| Formula | Space group | Theory | Spectral reflectance R(λ) at 450 nm [%] | Spectral reflectance R(λ) at 550 nm [%] | Spectral reflectance R(λ) at 633 nm [%] | Spectral reflectance R(λ) at 650 nm [%] |
|---|---|---|---|---|---|---|
| Cu2SeS3 | Pm | r²SCAN | 24 | 14 | 27 | 33 |
| InAu2Sb | No. 6 | r²SCAN | 76 | 76 | 79 | 80 |
| WNbS4 | No. 6 | r²SCAN+rVV10 | 36 | 33 | 28 | 28 |
| AgSb5 | No. 65 | r²SCAN+rVV10 | 84 | 82 | 81 | 81 |
| Sn3AlNb12 | No. 47 | r²SCAN | 55 | 56 | 57 | 56 |
| GaRh2Sr2 | No. 15 | r²SCAN | 48 | 52 | 51 | 50 |
| AuCu2Pt3 | No. 70 | r²SCAN | 60 | 65 | 69 | 69 |
| Hf4GeC2As | No. 187 | r²SCAN | 48 | 49 | 55 | 56 |
| ZnPd5As | No. 123 | r²SCAN | 59 | 61 | 61 | 61 |
| ZnMg2La | No. 63 | r²SCAN | 73 | 72 | 69 | 68 |
| Co3Pu4Ce | No. 127 | r²SCAN | 60 | 60 | 62 | 62 |
| AgLa2 | No. 140 | r²SCAN | 62 | 71 | 70 | 71 |